Calculated properties

According to transition-state theory on optB88-vdW//r2SCAN+rVV10, HfCl4 adsorbed on a full inhibitor layer of butylphosphonic acid (bound by BuPO3H2 → PC4H10O3* + ½ H2; 5.7 per nm²) on clean Ru(0001) surface (surface cell area 1.57 nm², p = 10 Pa) (remark: not checked against measurements; the reference layer relaxed to a lower form; with estimated vibrations) has a log10 of the equilibrium site occupancy (fraction of sites) by the intact molecule at 250 °C, neglecting reactions of -6.9.